- Cd1 Hg1 Se3 Zn1 in P3m1, no. 156: PET-MAD-S 1.6 (machine-learned potential) shear modulus (Hill average) 17.54 GPa, Young's modulus (Hill average) 47.18 GPa, elastic constant C11 75.49 GPa, elastic constant C12 36.72 GPa, elastic constant C13 35.19 GPa, elastic constant C33 91.69 GPa
- Ge1 In1 Lu2 in Amm2, no. 38: SevenNet-0 (machine-learned potential) shear modulus (Hill average) 20.13 GPa, Young's modulus (Hill average) 55.05 GPa, Poisson's ratio (Hill average) 0.368, longitudinal speed of sound in a polycrystal 3.222 km/s, transverse speed of sound in a polycrystal 1.473 km/s, elastic Debye temperature 171.2 K
- Bi2 S1 Se1 Te1 in P2₁/m, no. 11: LDA shear modulus (Hill average) 21.66 GPa, Young's modulus (Hill average) 54.06 GPa, Poisson's ratio (Hill average) 0.248
- Hf1 N3 Ti1 V1 in P3m1, no. 156: HISS shear modulus (Hill average) 61.04 GPa, Young's modulus (Hill average) 170.1 GPa, elastic constant C11 370.6 GPa, elastic constant C12 356.7 GPa, elastic constant C13 128.2 GPa, elastic constant C33 438.3 GPa